First-principles data

[rVV10] trigonal Pb2GeBr6 in P-31m, 2D slab, N = 4 layers: mean electron mass = 0.29 electron masses
[PBEsol+D3] monoclinic Cu4Al2InBS8 in C2: mean electron mass = 0.21 electron masses